pristine W(110), reaction HfCp(OMe)3 → C8H13HfO3* + H* (by C-H scission; HfCp(OMe)3 = (cyclopentadienyl)trimethoxohafnium) at a full inhibitor layer of aniline (bound by aniline → C6H6N* + ½ H2; 2.0 per nm²), less one molecule per cell,, cell footprint 1.48 nm² by r²SCAN+rVV10 → Bader charge of the reacting C atom at the transition state -0.42 e, Bader charge of the reacting H atom at the transition state -0.14 e